DFT results

formula; space group; theory; B0 [GPa]
MoW5Ta6; Immm, No. 71; PET-OMAD-S (machine-learned potential); 230
ZnMgFe4Mn2N2; I4/mmm, No. 139; r2SCAN meta-GGA; 163
Pt2ScSi; Cmcm, No. 63; DFT (PBEsol); 193
Pt5PdGe3; Amm2, No. 38; r2SCAN meta-GGA; 194